Formula; Space group; Functional; Result
Ir2AuZn8; Cmmm; r2SCAN; "⟨q_Bader⟩(Ir) -1.05 e; ⟨q_Bader⟩(Au) -1.08 e; ⟨q_Bader⟩(Zn) 0.40 e"
ZrMo6S8; R-3; r2SCAN; "⟨q_Bader⟩(Zr) 2.11 e; ⟨q_Bader⟩(Mo) 0.95 e; ⟨q_Bader⟩(S) -0.98 e"
Sr2Au3Ga4Al; P-4m2; r2SCAN; "⟨q_Bader⟩(Sr) 1.41 e; ⟨q_Bader⟩(Au) -1.22 e; ⟨q_Bader⟩(Ga) -0.03 e; ⟨q_Bader⟩(Al) 0.96 e"
K2LiCrSe4; Fddd; r2SCAN+rVV10; "⟨q_Bader⟩(K) 0.82 e; ⟨q_Bader⟩(Li) 0.87 e; ⟨q_Bader⟩(Cr) 1.15 e; ⟨q_Bader⟩(Se) -0.92 e"
C2H4NaO6P; P2/c; r2SCAN+rVV10; "⟨q_Bader⟩(Na) 0.90 e; ⟨q_Bader⟩(H) 0.38 e; ⟨q_Bader⟩(C) 1.09 e; ⟨q_Bader⟩(P) 3.87 e; ⟨q_Bader⟩(O) -1.42 e"
WFe4Ge; Imma; r2SCAN; "⟨q_Bader⟩(W) 0.22 e; ⟨q_Bader⟩(Fe) 0.05 e; ⟨q_Bader⟩(Ge) -0.42 e"
Y3ZrO6; R-3; r2SCAN; "⟨q_Bader⟩(Y) 2.17 e; ⟨q_Bader⟩(Zr) 2.25 e; ⟨q_Bader⟩(O) -1.46 e"
Zn8Ga2Al; C2/m; r2SCAN; "⟨q_Bader⟩(Zn) -0.10 e; ⟨q_Bader⟩(Ga) -0.05 e; ⟨q_Bader⟩(Al) 0.88 e"
Mg6In3Al; P-3m1; r2SCAN; "⟨q_Bader⟩(Mg) 0.90 e; ⟨q_Bader⟩(In) -1.29 e; ⟨q_Bader⟩(Al) -1.54 e"
Y12MgCo5; Immm; r2SCAN; "⟨q_Bader⟩(Mg) -1.53 e; ⟨q_Bader⟩(Co) -2.05 e"
Ba4Pd2PtO10; P21/c; r2SCAN; "⟨q_Bader⟩(Ba) 1.61 e; ⟨q_Bader⟩(Pd) 1.41 e; ⟨q_Bader⟩(Pt) 1.47 e; ⟨q_Bader⟩(O) -1.07 e"
NiAs-type PtSb; -; r2SCAN; "⟨q_Bader⟩(Pt) -0.70 e; ⟨q_Bader⟩(Sb) 0.70 e"
C15H10N2O2S; Cc; r2SCAN+rVV10; "⟨q_Bader⟩(C) 0.23 e; ⟨q_Bader⟩(H) 0.12 e; ⟨q_Bader⟩(O) -1.17 e; ⟨q_Bader⟩(N) -1.29 e; ⟨q_Bader⟩(S) 0.25 e"
CuVF6; P-1; r2SCAN; "⟨q_Bader⟩(Cu) 1.46 e; ⟨q_Bader⟩(V) 2.44 e; ⟨q_Bader⟩(F) -0.65 e"
Na2BaVSe4; I-42m; r2SCAN+rVV10; "⟨q_Bader⟩(Na) 0.84 e; ⟨q_Bader⟩(Ba) 1.48 e; ⟨q_Bader⟩(V) 1.45 e; ⟨q_Bader⟩(Se) -1.15 e"
C5H9NO; P21/c; r2SCAN+rVV10; "⟨q_Bader⟩(C) 0.43 e; ⟨q_Bader⟩(H) 0.05 e; ⟨q_Bader⟩(O) -1.27 e; ⟨q_Bader⟩(N) -1.29 e"
CeHICl; P63mc; r2SCAN+rVV10; "⟨q_Bader⟩(Ce) 1.88 e; ⟨q_Bader⟩(H) -0.60 e; ⟨q_Bader⟩(I) -0.57 e; ⟨q_Bader⟩(Cl) -0.72 e"
GaC4N2H4I3; P-1; r2SCAN+rVV10; "⟨q_Bader⟩(Ga) 1.19 e; ⟨q_Bader⟩(C) 0.56 e; ⟨q_Bader⟩(N) -1.32 e; ⟨q_Bader⟩(H) 0.12 e; ⟨q_Bader⟩(I) -0.42 e"
BiGaTe; Cm; r2SCAN+rVV10; "⟨q_Bader⟩(Bi) 0.04 e; ⟨q_Bader⟩(Ga) 0.50 e; ⟨q_Bader⟩(Te) -0.53 e"
CsRb5O2; Amm2; r2SCAN+rVV10; "⟨q_Bader⟩(Cs) 0.54 e; ⟨q_Bader⟩(Rb) 0.48 e; ⟨q_Bader⟩(O) -1.47 e"
Sr2In3Ga4Al; P-4m2; r2SCAN; "⟨q_Bader⟩(Sr) 1.39 e; ⟨q_Bader⟩(In) -0.28 e; ⟨q_Bader⟩(Ga) -0.62 e; ⟨q_Bader⟩(Al) 0.52 e"
RbSnI2Br; P21/m; r2SCAN+rVV10; "⟨q_Bader⟩(Rb) 0.84 e; ⟨q_Bader⟩(Sn) 1.00 e; ⟨q_Bader⟩(I) -0.60 e; ⟨q_Bader⟩(Br) -0.65 e"
Ni14CuZn; Amm2; r2SCAN; "⟨q_Bader⟩(Ni) -0.02 e; ⟨q_Bader⟩(Cu) 0.00 e; ⟨q_Bader⟩(Zn) 0.31 e"
Mo2SeS3; P3m1; r2SCAN+rVV10; "⟨q_Bader⟩(Mo) 1.25 e; ⟨q_Bader⟩(Se) -0.49 e; ⟨q_Bader⟩(S) -0.67 e"